Calculations on scission of surface-bound SiCl2N(CH3)2 into surface-bound N(CH3)2 and SiCl2 on the Co/Si termination of CoSi2(110) with rev-vdW-DF2 yield a breaking N-Si bond distance at the TS of 2.89 Å, an abs(ν_imag) at the TS, rigid slab of 62 1/cm, a net QTAIM charge on the adsorbate in the transition state of -0.55 e and a ZPE correction to Ea,fwd of -0.05 eV.